DFT results

- 4H-SiC (P63mc), Re on C's site, on the 2a site with 4 Si neighbours at a mean 1.89 Å: DD-RSH-CAM emission bandwidth at 300 K for hole capture by a center of charge 0 0.42 eV
- a single Ru adatom on β-Si3N4(0001) with 6.0 Si-H and 6.0 NH per nm², including any reaction with the surface: HSE06+D3(BJ)//r²SCAN+rVV10 (remark: the same calculation in r2SCAN+rVV10 missed its lab check; it reacts with the surface, and a lower structure may well be missing) E_bind vs. free atom (> 0 if bound) 2.44 eV
- amorphous HfO2 with 6.7 F/nm², ligand transfer F* + BCl3 → Cl* + BFCl2, which hands Cl to a top Hf atom (originally bonded to 5 F and 1 O), 1.19 nm² cell: r²SCAN+rVV10 (remark: one patch of a glass that a learned potential made; the surface is metastable, as it has a lower form) length of the newly formed Cl-Hf bond in the product 2.35 Å
- elementary step AlH(CH3)2Cl* + Ir(CO)3* → Al(CH3)2Cl* + IrH(CO)3* on Al/Ir-terminated IrAl(110): harmonic transition-state theory on optB88-vdW//rev-vdW-DF2 (remark: the same calculation in rev-vdW-DF2 missed its lab check on barriers; a bond is so stretched that an adsorbate may be little more than its pieces) log₁₀(k1/s⁻¹), forward step, per site with θ = 1 for each adsorbed reactant, T = 200 °C 2.1, log₁₀(k1/s⁻¹), forward step, per site with θ = 1 for each adsorbed reactant, T = 300 °C 4.0, log₁₀(k1/s⁻¹), forward step, per site with θ = 1 for each adsorbed reactant, T = 400 °C 5.3